DFT results

With r²SCAN, we obtain for Au2GaGd2P (space group P-6m2) a magnetic moment per atom of 2.42 μ_B/atom.

With PET-OMat-S (machine-learned potential), we obtain for GeSi (space group Pmma) (biaxial ε_∥ = +1%, (001) plane) a mean atomic volume of 22.2 Å^3/atom.

Calculations on Se4SiSn (space group C2) (biaxial ε_∥ = -0.5%, (001) plane) with PBEsol yield an a of 5.757 Å, a b lattice parameter of 11.69 Å, a cell length c of 10.88 Å, a theoretical density of 4.216 g/cm^3, a ⟨d_NN⟩ of 2.353 Å and a distance from silicon to the closest atom in its first coordination shell of 2.264 Å.

With LDA, we obtain for Ge3Si2Sn3 (space group P3m1) (under an applied pressure of 1.5 GPa) a mean atomic volume of 24.5 Å^3/atom.

Calculations on PbSnS2 (space group R-3m) with LDA yield a shear modulus (VRH average) of 37.72 GPa, a Young's modulus (Voigt–Reuss–Hill average) of 94.67 GPa, a C11 of 112.1 GPa, a C12 of 31.69 GPa, a C13 of 49.11 GPa and a C33 of 95.37 GPa.

With LDA, we obtain for CdZn3O4 (space group Cm) (remark: doubtful: the gap is so narrow that the bands may be inverted) an electron effective mass m* of 0.06 m_e.

Calculations on Mn2PAs (space group Pmc21) with PBE yield a magnetic moment per atom of 0.78 μ_B/atom.

Calculations on Fe3Pd3Pt2 (space group P-4m2) with r²SCAN yield a computed energy gap of 0.00 eV.

With PBEsol, we obtain for rutile-type zirconium(IV) oxide a C33 of 450.8 GPa and a C44 of 93.54 GPa.

Calculations on BeCd3Se2Te2 (space group P3m1) with SevenNet-l3i5+D3(BJ) (machine-learned potential) yield a mean atomic volume of 28.4 Å^3/atom.

Calculations on HgMgTe3Zn (space group Imm2) (ε_[010] = -1%, uniaxial) with PBEsol yield a computed E_g^dir of 0.701 eV.

With r²SCAN, we obtain for hafnium zirconate (space group I-4m2) a mean atomic volume of 14.2 Å^3/atom.